Calculated properties

r²SCAN run on substitutional Mg on Ti sites at the (113) twin boundary of C54-TiSi2, substituting on the most compressed Ti site, one solute atom per 0.72 nm², with a the shortest axis and c the longest (remark: not checked against measurements) finished: ΔE_seg from a substitutional site in bulk TiSi2 (negative = attractive) = -0.20 eV